First-principles data

When Ti2NP [R-3m] is calculated with PET-OMat-S (machine-learned potential), the volume is 12.4 A^3/atom.
We ran PBEsol on cubic perovskite strontium zirconate (under 6 GPa) and found that its theoretical direct gap Eg,dir is 3.572 eV.